Zr<sub>9</sub>Ta<sub>3</sub>Pd<sub>32</sub>Al<sub>14</sub> (Cmm2) by r²SCAN => density 9.27 g/cm³, decomposition energy ΔE<sub>d</sub> (compound minus competing phases) 44 meV/atom, cohesive energy per atom 5.22 eV per atom, Fermi-level density of states 0.42 per eV per atom
Ba<sub>3</sub>Zr<sub>2</sub>S<sub>7</sub> (Cmcm) by r2SCAN+rVV10 => density 4.46 g/cm³, cohesive energy per atom 5.51 eV per atom